DFT results

| crystal | symmetry | theory | remark | top zone-centre optical mode [cm⁻¹] |
|---|---|---|---|---|
| Ga3AlS6 | R3, rhombohedral | MACE-MPA-0 (machine-learned potential) | without LO-TO splitting | 340 |